Computed values

Sr2P3 (Pnna)
functional: r2SCAN
ΔH_f: -0.96 eV/atom